Computed values

Calculations on Ge2Si5C5 [Cm] with LDA yield a calculated band gap of 0.00 eV.